According to HISS, an O vacancy with added 2 H near the interface of orthorhombic Hf0.5Zr0.5O2(100) on amorphous SiO2 (in orthorhombic Hf0.5Zr0.5O2, 0.7 Å from interface 1) (remark: one site in one model; a metastable level in HSE06; the same calculation in HSE06 missed its lab check) has a (+2/+1) charge transition level above the VBM of orthorhombic Hf0.5Zr0.5O2 of 5.59 eV and a (+1/0) charge transition level above the VBM of orthorhombic Hf0.5Zr0.5O2 of 4.37 eV.